We ran HSE06 on an As–Mg defect pair (As_{N}–Mg_{Ga}) in wurtzite gallium nitride (charge 0, spin 1/2, about C3v symmetry, nucleus: As with 3 Ga at 2.28 to 2.29 Å and 1 Mg at 2.52 Å, part of the defect and with the most spin) (remark: the isotropic part lacks core polarization; in a test radical the isotropic part was over 25% off the all-electron value) and found that its principal ⁷⁵As hyperfine value (smallest in size) is -96.7 MHz, its principal ⁷⁵As hyperfine value (middle in size) is -96.7 MHz and its principal ⁷⁵As hyperfine value (largest in size) is 530 MHz.

We ran HSE06 on As on Ga's site next to a vacancy of Ga in zinc-blende GaAs [F-43m] (charge -2, spin 1/2, about Cs symmetry, nucleus: As with 2 Ga at 2.47 Å and 1 As at 2.50 Å, 4.36 Å from the atom with the most spin) (remark: the isotropic part lacks core polarization; in a test radical the isotropic part was over 25% off the all-electron value) and found that its principal ⁷⁵As hyperfine value (smallest in size) is 42.0 MHz, its principal ⁷⁵As hyperfine value (middle in size) is -86.4 MHz and its principal ⁷⁵As hyperfine value (largest in size) is -89.3 MHz.